Simulation summary

When the (010) face of Al₄As₃Sb [Cm, No. 8] (4.1 Å film) is calculated with PET-OMAD-S+D3(BJ) (machine-learned potential), the surface energy per unit area is 0.86 J m-2.
We ran PBEsol on the neutral O vacancy (V(O)) in rutile ruthenium dioxide (24-atom cell) and found that its density of states N(E) averaged over approximately EF ± 0.4 eV is 0.697 states/eV per atom.
When Sn₃Ge₇ [Cm, No. 8] is calculated with GFN1-xTB (tight binding), the bulk modulus B is 66 GPa.
When a 2D sheet of boron phosphide [P6₃/mmc, No. 194] (2 layers) is calculated with LDA, the EA is 5.09 eV.
We ran LDA on the (112̄0) face of yttrium orthoaluminate [R3̄c, No. 167] (10.5 Å film) (remark: doubtful: it includes the strain energy of another functional's geometry) and found that its surface energy per unit area is 1.81 J m-2.
We ran SevenNet-l3i5+D3(BJ) (machine-learned potential) on a 2D sheet of GaIn₅Se₄S₂ [Cm, No. 8] (1 layer) and found that its energy of cleavage is 0.27 J m-2.
We ran r2SCAN+D3(BJ) on 2H-WSSe [P63mc] and found that its average electron effective mass is 0.51 m_0.
When a neutral Si vacancy (site 3 of 7) in SnSi7 [P3m1] (32-atom cell) is calculated with PBEsol, the average displacement of first-nearest-neighbor atoms away from the defect site is -0.216 Å and the maximum atomic displacement in the host lattice is 0.361 Å.
We ran r2SCAN on Sn₃SiC₄ [P4̄3m, No. 215] and found that its volume per atom is 14.4 A^3/atom.
When neutral interstitial H (Hᵢ) in titanium [Fm3̄m, No. 225] (27-atom cell) is calculated with LDA, the density of states N(E) averaged over approximately EF ± 0.4 eV is 1.577 states/eV per atom.
We ran LDA on the (110) surface of AlSb [F-43m] (4.4 Å film) and found that its EA is 3.89 eV. As measured, it has an electron affinity of 3.65 eV (single crystal, (110) face, photoelectric threshold minus gap).
When neutral interstitial H (Hᵢ) in Pt₃S₂Se₄ [P3̄m1, No. 164] (36-atom cell) is calculated with PBE+D3(BJ), the maximum atomic displacement in the host lattice is 0.458 Å.
We ran r2SCAN on In incorporated on the Si sublattice (In(Si)) in Heusler MnCo₂Si [Fm3̄m, No. 225] (1 in 8) and found that its density of states N(E) averaged over approximately EF ± 0.4 eV is 0.314 states/eV per atom, its cell spin magnetic moment is 39.01 μB and its highest spin moment of any atom is 3.116 μB.
When PZT 50/50 [Imm2, No. 44] is calculated with PBE, the ΔHf is -2.39 eV atom⁻¹.
When PtSnS₂Se₂ [Pm, No. 6] is calculated with PBE+D3(BJ) (remark: doubtful: the gap is so narrow that the bands may be inverted), the hole effective mass (harmonic mean over directions) is 0.298 m_0.
We ran PET-MAD-S 1.6 (machine-learned potential) on a neutral Te antisite on the Sb site (Te(Sb)) in hexagonal GST [P3̄m1, No. 164] (36-atom cell, from the pure elements) (remark: doubtful: it includes the strain energy of another functional's geometry) and found that its E_form is 0.97 eV.
We ran PBEsol on the (100) face of NiBaS₂ [P4/nmm, No. 129] (10.8 Å film) and found that its electron work function is 3.94 eV.
We ran LDA on a 2D sheet of SnVSe₄ [C2/m, No. 12] (1 layer) and found that its density of states N(E) averaged over approximately EF ± 0.2 eV is 0.447 states/eV per atom and its highest spin moment of any atom is 0.036 μB.
We ran PBEsol on W incorporated on the Ti sublattice (W(Ti)) in CoTi [Pm3̄m, No. 221] (1 in 16) and found that its spin polarisation of the electronic states near the Fermi level is 9.23 %.
When P incorporated on the C sublattice (P(C)) (next to 3 Si and 1 Ta) in WTaSi₂C₄ [P3m1, No. 156] (1 in 16) is calculated with PBE, the substitution energy is -0.44 eV.
When InY₂Na₃S₆ [C2/m, No. 12] is calculated with PBEsol, the average distance from In to its 6 nearest neighbors is 2.660 Å and the average distance from Y to its 6 nearest neighbors is 2.721 Å.
We ran PBE+D3(BJ) on S incorporated on the Se sublattice (S(Se)) in PtSeTe [P3m1, No. 156] (1 in 9) (remark: doubtful) and found that its density of states N(E) averaged over approximately EF ± 0.4 eV is 0.328 states/eV per atom.
We ran PBEsol on Li₃Na₃Cl₄Br₂ [C2/m, No. 12] and found that its Debye temperature from elastic constants is 300.0 K.
When MnK₂S₂ [Ibam, No. 72] is calculated with RPBE, the calculated largest spacing between adjacent energy levels near the Fermi level is 0.961 eV and the calculated energy of the lowest unoccupied state relative to the highest occupied state is 0.961 eV.